Simulation summary

formula	space group	functional	mean Mo–neighbor distance (14 nearest neighbors) [Å]
Ti-Nb-Mo-Ni compound Ti<sub>6</sub>Nb<sub>2</sub>MoNi<sub>3</sub>	Cmmm, orthorhombic	r²SCAN	2.895